{"formula": "orthorhombic titanium monosilicide", "sg": "Pnma", "case": "freestanding 1.3-nm-thick (100)-oriented thin film, 16 atomic layers, both faces Ti-terminated and cut 0.86 Å above the next Si layer, 300 K, current along [010]", "xc": "PBEsol on rescaled r2SCAN geometries", "remark": "not checked against measurements; very sensitive to the Fermi level", "relative conductivity σ/σ_bulk (constant-τ approximation, same τ for both)": 0.276}